Q: What does r2SCAN+rVV10 give for Sn2PbGeSe2Te2 (space group Pm) (under biaxial strain of +0.8% in the (001) plane)?
A: The longest distance from Te to its first shell of neighbours is 3.667 Å and the strain normal to the (001) plane is -0.332 %.